Q: What does DFT (PBEsol) give for Pt2MoO7 (P21/c)?
A: The density is 9.09 g/cm³ and the energy above competing phases is 37 meV/atom.

Q: What does DFT (r2SCAN) give for Ag3VO4 (R3m)?
A: The density is 6.14 g/cm³ and the energy above competing phases is 29 meV/atom.

Task: estimate the r2SCAN+rVV10 result for IrWO5 (No. 4).
Answer: density 9.67 g/cm³, cohesive energy 6.01 eV/atom and states at Fermi level 0.204 per eV per atom

Task: estimate the DFT (r2SCAN) result for Y7Ge (No. 63).
Answer: density 4.63 g/cm³, energy above competing phases 51 meV/atom, cohesive energy 4.35 eV/atom and states at Fermi level 0.70 per eV per atom

Task: estimate the r2SCAN+U+rVV10 result for Sr3Co2O5Br2 (Ccce).
Answer: density 5.22 g/cm³ and energy above competing phases 7 meV/atom

Task: estimate the r2SCAN+rVV10 result for Cu5InTe4 (No. 8).
Answer: density 6.82 g/cm³, energy above competing phases 57 meV/atom, cohesive energy 3.45 eV/atom and states at Fermi level 0.14 per eV per atom

Q: What does r2SCAN+rVV10 give for CdTh4Te3 (No. 229)?
A: The density is 10.46 g/cm³, the energy above competing phases is 116 meV/atom, the cohesive energy is 5.16 eV/atom and the states at Fermi level is 0.97 per eV per atom.

Q: What does r2SCAN+U give for ErMnO3 (Pnma)?
A: The density is 8.07 g/cm³ and the energy above competing phases is 20 meV/atom.
Experimentally, ErMnO3 (hexagonal, P63cm) has a density of 7.282 g/cm³ (X-ray diffraction).